First-principles data

Ag2CaSiSe4 (space group I222, #23) by HISS → calculated band gap 1.33 eV
ReCs3O4 (space group I-42m, #121) by r2SCAN0 → calculated band gap 4.18 eV